compound; space group; system; theory; result
CuIr2Zr2; C2/c, monoclinic; constrained to the Zr2Co2Cu lattice; HSE06; density of states N(E) averaged over approximately E_F ± 0.2 eV 0.492 states/eV per atom
SrGeBr6; R-3m; -; r²SCAN; "density 3.573 g/cm^3; mean nearest-neighbour (NN) spacing 2.578 Å; length of lattice vector a 11.69 Å; c-axis length 7.530 Å; mean first-shell distance at the Br site 2.505 Å"